Calculated properties

Ti3GaC in Cmcm was studied in r²SCAN, where its wavenumber of the lowest-lying optical phonon at the Brillouin zone centre (negative if imaginary) equals 138.8 1/cm. Within r²SCAN, As4 Ga4 In1 P1 in R3m is found to have an orientationally averaged effective hole mass (harmonic average) of 0.152 m₀. Within HSE06, zinc-blende cadmium(II) sulfide in F-43m (+3% biaxial (111) strain at constant perpendicular cell length) is found to have a calculated min. direct gap of 1.835 eV. In experiments on unstrained CdS (sphalerite, F-43m), the band gap is 2.4 eV. As3 Cu1 Sn2 in Cc was studied in vdW-DF3-opt2 (remark: doubtful: it includes the strain energy of another functional's geometry), where its formation energy equals -0.03 eV atom⁻¹. Br4 O1 Rb1 V1 in C2 was studied in PBEsol (remark: doubtful), where its b lattice parameter equals 4.695 Å. Within r²SCAN+D3(BJ)-ATM, BaPtAs2O8 in C2/m is found to have a one-third of the trace of the high-frequency dielectric tensor of 3.802 and a direction-averaged n(0) of 1.950. Au1 Cl1 Cs4 I2 in P2/m was studied in AM05 (remark: doubtful: it includes the strain energy of another functional's geometry), where its formation energy equals -1.32 eV atom⁻¹. Within PBEsol, Mg2 Pd3 Sn1 in P-3m1 is found to have an electronic density of states near the Fermi level (within about 0.2 eV) of 0.349 states/eV per atom, a GH of 36.43 GPa, a VRH Young's modulus of 99.32 GPa, a C11 of 194.0 GPa, a C12 of 91.84 GPa and a C13 of 74.54 GPa. Within AM05, L21 MnCo2Ge (at p = 10 GPa) (remark: without LO-TO splitting) is found to have a highest optical phonon frequency at Γ of 299 1/cm. Within PBEsol, Hf1 Ir2 Zn1 in P4/mmm is found to have a θD^el of 310.2 K. B2 TiCo in Pm-3m was studied in LDA, where its electronic density of states near the Fermi level (within about 0.2 eV) equals 1.330 states/eV per atom, its Fermi-surface average of vF equals 3.248 10⁵ m/s and its maximum site-projected spin moment equals 0.000 μ_B. Li2YSbTe3Se in Pm was studied in PBEsol, where its static relative permittivity equals 32.4. ScNbS4 in P2/c was studied in r²SCANh, where its calculated bandgap energy equals 1.05 eV. Within TASK, YAlOSe2 in P4/nmm (remark: doubtful) is found to have an average electron effective mass of 1.17 m₀. Within rev-vdW-DF2, silicon monotelluride in Cmc21 (under biaxial strain of -3% in the (010) plane) is found to have a mean atomic volume of 27.5 Å³/atom. Within PBEsol, Cd2 Cu1 In1 Se4 in Cm is found to have a mean atomic volume of 26.0 Å³/atom.